Computed values

r²SCAN+rVV10 gives HfBaTl2Te4 in I-42m a mean atomic volume of 36.3 Å³ per atom.

DFT-PBE predicts that copper chromium selenophosphate in R3 has an E_form of -0.23 eV per atom.

r²SCAN+U gives monoclinic tungsten dioxide a maximum local magnetic moment of 0.70 Bohr magnetons, a magnetization of 0.00 T and an energy of the lowest non-ferromagnetic order relative to the ferromagnetic state of -225 meV per magnetic atom.

DFT-r2SCAN gives KMn3CuP3 in Pmm2 (remark: the magnetic order is undecided) a magnetic moment per atom of 0.51 μB per atom.

r²SCAN+U gives RhNiSr3O6 in R-3c a magnetic moment per atom of 0.09 μB per atom.

DFT-r2SCAN predicts that CoZn2O3 in Cmc21 has a mean atomic volume of 11.8 Å³ per atom.

DFT-PBE gives Au2Cr in P6/mmm a mean atomic volume of 17.4 Å³ per atom.

DFT-r2SCAN gives Cu3Gd2Li15 in P4/mmm a magnetic moment per atom of 0.00 μB per atom.